Crystal; Symmetry; Method; Result
LiCa₂InGe₂; Pnma; r²SCAN; "Vzz at the Li nucleus -0.018 ×10²¹ V/m²; lithium electric field gradient (EFG) asymmetry parameter 0.80; unsigned quadrupole coupling constant (QCC) of Li 0.018 MHz; maximum lithium nuclear quadrupole resonance (NQR) frequency 0.010 MHz; Vzz at the In nucleus 1.14 ×10²¹ V/m²; indium electric field gradient (EFG) asymmetry parameter 0.66"
Mg₄NiCu₃; P4/mmm; r²SCAN; "width of the energy range where the principal components of Re ε differ in sign 0.00 eV; mean imaginary part of the interband dielectric function from 800 to 2500 nm 21"